Crystal  Symmetry  Case  Functional  Remark  Result
Y₂Pt₆Al  C2/m  (001) in-plane biaxial strain of -1.5%  DFT (r2SCAN)  -  average DOS within approximately ±0.2 eV of the Fermi level 0.434 states/eV per atom; total energy per atom referenced to zero strain 8.250 meV/atom; average in-plane stress (tensile positive) -5.056 GPa
Ca2MgPt4Ge3  P-4m2  -1% biaxial strain in the (110) plane  DFT (PBEsol)  -  average DOS within approximately ±0.2 eV of the Fermi level 0.553 states/eV per atom; total energy per atom referenced to zero strain -0.422 meV/atom; average in-plane stress (tensile positive) 0.174 GPa
ordered Ge₀.₅Si₃.₅C  R3m  (112̄0) in-plane biaxial strain of -1.5%  DFT (r2SCAN)  -  average DOS within approximately ±0.2 eV of the Fermi level 0.064 states/eV per atom; total energy per atom referenced to zero strain 6.416 meV/atom; average in-plane stress (tensile positive) -4.143 GPa
LaAs₂O₄I  P4/mmm  -  DFT (PBEsol)  -  average DOS within approximately ±0.2 eV of the Fermi level 0.054 states/eV per atom
Sc₂NO  R3̄m  -  DFT (LDA)  -  average DOS within approximately ±0.2 eV of the Fermi level 0.270 states/eV per atom; average vF 6.720 10⁵ m/s
Pd₆NiAg  P4/mmm  +1% uniaxial deformation along [001], cell otherwise fixed  DFT (PBEsol)  -  average DOS within approximately ±0.2 eV of the Fermi level 1.547 states/eV per atom; spin polarization P close to the Fermi level -40.32 %; max. atomic spin moment ms 0.770 Bohr magnetons; atomic orbital magnetic moment (most magnetic element) 0.098 Bohr magnetons; total energy per atom referenced to zero strain 1.055 meV/atom; stress along the uniaxial loading direction (positive for tension) 2.324 GPa
NbAg₇  Fm3̄m  -  DFT (PBEsol)  doubtful: a missing or small moment may come from starting with too little spin, or none  average DOS within approximately ±0.2 eV of the Fermi level 1.171 states/eV per atom
Ag₂S₃  R3̄m  external pressure of 5 GPa  SOGGA  -  average DOS within approximately ±0.2 eV of the Fermi level 0.423 states/eV per atom
Ag₆Cu  R3̄  -  r2SCAN+SOC  -  average DOS within approximately ±0.2 eV of the Fermi level 0.256 states/eV per atom
FeCo3  Pm-3m  -  DFT (r2SCAN)  -  average DOS within approximately ±0.2 eV of the Fermi level 0.588 states/eV per atom; average vF 4.747 10⁵ m/s; spin polarization P close to the Fermi level -57.93 %; max. atomic spin moment ms 2.869 Bohr magnetons
VWHf2C4  R-3m  -  DFT (PBEsol)  -  average DOS within approximately ±0.2 eV of the Fermi level 0.361 states/eV per atom
Sc₂CoAl₄Ge₂  I4/mmm  (100) in-plane biaxial strain of -3.6%  DFT (r2SCAN)  -  average DOS within approximately ±0.2 eV of the Fermi level 0.251 states/eV per atom; total energy per atom referenced to zero strain 36.77 meV/atom; average in-plane stress (tensile positive) -10.47 GPa